First-principles data

Task: estimate the r²SCAN result for HfPt5Sb2 [I4/mmm, tetragonal].
Answer: magnetic moment 0.0 μB per atom

Q: What does r²SCAN give for CrOCl [Pmmn, orthorhombic]?
A: The density is 3.47 g/cm^3, the energy above the lowest-energy combination of other phases is 19 meV/atom and the cohesive energy is 4.56 eV/atom.
When CrOCl (Pmmn) is measured, the density is 3.5 g/cm³.